Calculated properties

isolated Mo atom on Co(0001) precovered with 1/4 monolayer of C by RPBE (remark: the adatom is metastable, as it's lower once it enters or rearranges the surface; the added element's arrangement is assumed) -> h_ad at the global-minimum site (zero at the clean surface's outermost atom) 1.05 Å, adatom spin moment magnitude (Hirshfeld) at the preferred adsorption site 0.46 μ_B